* ordered WZr0.5Ti0.5N2 (Pmm2, No. 25): DFT (LDA) DOS near EF (about ±0.2 eV) 0.483 states/eV per atom
* Ta4C5 (I4/m, No. 87), +2% equibiaxial strain in (001): DFT (PBE) DOS near EF (about ±0.2 eV) 0.354 states/eV per atom, strain energy Es 13.79 meV/atom, mean in-plane normal stress in the tension-positive convention 8.140 GPa
* WMo2C3 (P-6m2), +1% uniaxial strain along [1-100]: optB88-vdW DOS near EF (about ±0.2 eV) 0.202 states/eV per atom
* cubic Laves phase Os2Th: DFT (PBEsol) DOS near EF (about ±0.2 eV) 0.849 states/eV per atom, G_VRH 32.65 GPa, modulus of elasticity (Hill average) 93.54 GPa, elastic tensor component C11 270.6 GPa, elastic tensor component C12 210.6 GPa, elastic tensor component C44 34.54 GPa
* Mn2Fe3Co3 (Pmm2), +2.4% uniaxial strain along [100]: DFT (PBEsol) (remark: doubtful) DOS near EF (about ±0.2 eV) 1.252 states/eV per atom, spin polarization P close to the Fermi level 16.73 %, maximum local spin moment 1.721 Bohr magnetons, strain energy Es 6.501 meV/atom, uniaxial stress (+ tensile, − compressive) 8.632 GPa
* BiFe2ScO6 (R3, No. 146): DFT (PBEsol) DOS near EF (about ±0.2 eV) 0.508 states/eV per atom, spin polarization P close to the Fermi level -99.71 %, maximum local spin moment 3.561 Bohr magnetons
* HfZrCN (R3m): DFT (PBEsol) DOS near EF (about ±0.2 eV) 0.240 states/eV per atom, average Fermi velocity 8.553 10⁵ m/s, E − E(P2/m, form 1) -4.250 meV/atom
* ordered Zr0.25Ti0.75N (C2/m, No. 12), uniaxially strained by +1.5% along [001]: TPSS DOS near EF (about ±0.2 eV) 0.409 states/eV per atom
* Ni3CoGe2Si2 (Pm, No. 6), +1.6% equibiaxial strain in (010): DFT (LDA) DOS near EF (about ±0.2 eV) 0.326 states/eV per atom
* TiLuSeO6 (P312, No. 149): revPBE (remark: doubtful: the average over energy may be far from the value at the Fermi level itself, and can even change the other way) DOS near EF (about ±0.2 eV) 0.499 states/eV per atom
* Ga2MnLa (P4/mmm, No. 123), under biaxial strain of +2.4% in the (001) plane, other dimensions fixed: DFT (PBEsol) DOS near EF (about ±0.2 eV) 0.795 states/eV per atom, spin polarization P close to the Fermi level -30.39 %, maximum local spin moment 3.229 Bohr magnetons, strain energy Es 9.273 meV/atom, mean in-plane normal stress in the tension-positive convention 3.376 GPa
* B2 ZnY: DFT (PBE) DOS near EF (about ±0.2 eV) 1.131 states/eV per atom, average Fermi velocity 2.940 10⁵ m/s
* AlTi3B (Pm-3m, No. 221), ε = -3.6% along [110], all other strain components zero: WC DOS near EF (about ±0.2 eV) 0.596 states/eV per atom
* Co4TaScLi2 (R-3m, No. 166): DFT (PBE) DOS near EF (about ±0.2 eV) 0.743 states/eV per atom
* L12 Au3Ni: DFT (r2SCAN) (remark: doubtful) DOS near EF (about ±0.2 eV) 0.588 states/eV per atom
* AlMo2W (Ama2, No. 40), uniaxially strained by +1.2% along [001]: DFT (LDA) DOS near EF (about ±0.2 eV) 0.445 states/eV per atom